DFT results

Task: estimate the PET-OMat-S (machine-learned potential) result for Rh substituting for Sc (8-fold site) in Sc5Si3 (space group P63/mcm) (1 in 20).
Answer: substitution energy E_sub 0.21 eV

Task: estimate the r²SCAN-L result for Cd substituting for Al (site 2 of 7) in MoAl4 (space group P1) (1 in 24) (remark: doubtful: it includes the strain energy of another functional's geometry).
Answer: substitution energy E_sub 1.59 eV

Task: estimate the PET-MAD-S 1.6 (machine-learned potential) result for substitutional In on the Sn site (In(Sn)) in hexagonal Sn₃Zr₅Si (space group P6₃/mcm) (1 out of 12).
Answer: substitution energy E_sub 0.66 eV

Task: estimate the GAM result for Cd substituting for Al (site 1 of 5) in WMoAl10 (space group P312) (1 in 30).
Answer: substitution energy E_sub 1.71 eV

Task: estimate the DFT (r2SCAN) result for substitutional Sb on the Te site (Sb(Te)) in tetragonal TlKTe₂ (space group I4/mcm) (1 out of 16).
Answer: substitution energy E_sub 1.46 eV

Q: What does DFT (LDA) give for substitutional Te on the I site (Te(I)) (next to 1 Ca and 2 Sr) in monoclinic ordered Sr₀.₅Ca₀.₅I₂ (space group P2/m) (1 out of 16)?
A: The substitution energy E_sub is 3.00 eV.

Q: What does DFT (LDA) give for substitutional Cu on the Ni site (Cu(Ni)) (site 1 of 3) in hexagonal Ni₇Co (space group P-6m2) (1 out of 21) (remark: doubtful: it includes the strain energy of another functional's geometry)?
A: The substitution energy E_sub is 0.08 eV.

Q: What does PET-OMat-S (machine-learned potential) give for Mg substituting for Sc in LaLuSc2O6 (space group Imm2) (1 in 6)?
A: The substitution energy E_sub is 3.91 eV.

Q: What does DFT-PBEsol give for substitutional vanadium on the Ni site in L12 Ni₃Mn (space group Pm-3m) (1 out of 24) (remark: doubtful)?
A: The substitution energy E_sub is -0.30 eV.

Q: What does PET-OMAD-S (machine-learned potential) give for substitutional Si on the P site (Si(P)) in tetragonal Ag₅PO₄Se (space group P4/nmm) (1 out of 4)?
A: The substitution energy E_sub is -0.18 eV.

Q: What does r²SCAN+SOC give for Ge substituting for Pd (4-fold site) in Pd2Si (space group P31m) (1 in 18)?
A: The substitution energy E_sub is 3.15 eV.

Q: What does hybrid DFT (HSE06) give for substitutional Mg on the Ti site (Mg(Ti)) (site 1 of 3) in trigonal Ti₅NbC₆ (space group P-3m1) (1 out of 20) (remark: doubtful: it includes the strain energy of another functional's geometry)?
A: The substitution energy E_sub is 4.89 eV.

Task: estimate the r²SCAN+SOC result for substitutional W on the Ta site (W(Ta)) in tetragonal RhV₃Ta₄ (space group P4/mmm) (1 out of 16) (remark: doubtful: it includes the strain energy of another functional's geometry).
Answer: substitution energy E_sub 0.16 eV

Q: What does r²SCAN+D3(BJ) give for substitutional Rh on the Ta site (Rh(Ta)) in 2H-tantalum disulphide (1 out of 8)?
A: The substitution energy E_sub is 1.75 eV.

Task: estimate the DFT (r2SCAN) result for Rh substituting for Mg in MgO2 (space group Pa-3) (1 in 8).
Answer: substitution energy E_sub 5.72 eV

Task: estimate the MACE-MPA-0 (machine-learned potential) result for Zr substituting for Sc in ScRhAu2 (space group I4/mmm) (1 in 9).
Answer: substitution energy E_sub 0.07 eV

Q: What does PET-OMAD-S (machine-learned potential) give for substitutional Pd on the Ag site (Pd(Ag)) (9-fold site) in hexagonal Al₆Ag₄Ca (space group P-6m2) (1 out of 12)?
A: The substitution energy E_sub is -1.99 eV.

Task: estimate the r²SCAN+D3(BJ)-ATM result for substitutional S on the Cl site (S(Cl)) (12-fold site) in hexagonal SrBa₂Cl₆ (space group P-62m) (1 out of 36) (remark: doubtful: it includes the strain energy of another functional's geometry).
Answer: substitution energy E_sub 3.35 eV

Q: What does r²SCAN+SOC give for B substituting for C in Ti4ZnGeC2 (space group P-6m2) (1 in 8) (remark: doubtful: it includes the strain energy of another functional's geometry)?
A: The substitution energy E_sub is 1.43 eV.

Task: estimate the DFT (r2SCAN) result for substitutional H on the N site (H(N)) in rock-salt zirconium(III) nitride (1 out of 16).
Answer: substitution energy E_sub 2.96 eV

Task: estimate the DFT (r2SCAN) result for substitutional Ni on the Zn site (Ni(Zn)) in orthorhombic ZnPd₆Cr (space group Pmmm) (1 out of 4) (remark: doubtful).
Answer: substitution energy E_sub 1.47 eV

Task: estimate the DFT (r2SCAN) result for substitutional Li on the In site (Li(In)) in hexagonal yttrium indate (space group P6₃cm) (1 out of 6).
Answer: substitution energy E_sub 3.78 eV

Q: What does SG4 give for substitutional Sb on the Pb site (Sb(Pb)) in cubic Hg₃PbTe₄ (space group P-43m) (1 out of 4) (remark: doubtful)?
A: The substitution energy E_sub is 0.79 eV.

Q: What does hybrid DFT (HSE06) give for substitutional W on the Nb site (W(Nb)) in tetragonal Mo₇Nb (space group P4/mmm) (1 out of 4) (remark: doubtful: it includes the strain energy of another functional's geometry)?
A: The substitution energy E_sub is 0.45 eV.

Task: estimate the GAM result for Pt substituting for In (site 2 of 2) in gamma-InSe (space group R3m) (1 in 14) (remark: doubtful: it includes the strain energy of another functional's geometry).
Answer: substitution energy E_sub 1.73 eV

Task: estimate the DFT-PBEsol result for substitutional S on the As site (S(As)) (site 1 of 2) in monoclinic Ga₄As₃Bi (space group C2) (1 out of 18) (remark: doubtful).
Answer: substitution energy E_sub 0.01 eV

Task: estimate the MACE-MPA-0 (machine-learned potential) result for substitutional Ga on the Fe site (Ga(Fe)) in tetragonal Al₄FeMn₃ (space group P4/mmm) (1 out of 4).
Answer: substitution energy E_sub 1.05 eV

Task: estimate the MACE-MPA-0 (machine-learned potential) result for substitutional In on the Si site (In(Si)) in cubic Ni₇Si (space group Fm-3m) (1 out of 4).
Answer: substitution energy E_sub 1.63 eV

Task: estimate the DFT (r2SCAN) result for Ga substituting for Hg in Cd2Hg2SeTe3 (space group P-4m2) (1 in 8).
Answer: substitution energy E_sub 0.16 eV

Q: What does PET-OMat-S (machine-learned potential) give for substitutional Se on the Sb site (Se(Sb)) in orthorhombic K₄Cu₂SbBi (space group Amm2) (1 out of 4)?
A: The substitution energy E_sub is -0.78 eV.

Q: What does DFT-PBEsol give for substitutional Hf on the Ta site (Hf(Ta)) (next to 4 Mo and 4 Ta) in triclinic MoTa₇ (space group P-1) (1 out of 28)?
A: The substitution energy E_sub is 0.29 eV.

Task: estimate the hybrid DFT (HSE06) result for substitutional Ge on the S site (Ge(S)) (site 3 of 3) in enargite-type Cu₃SbS₄ (1 out of 16) (remark: doubtful: it includes the strain energy of another functional's geometry).
Answer: substitution energy E_sub 2.31 eV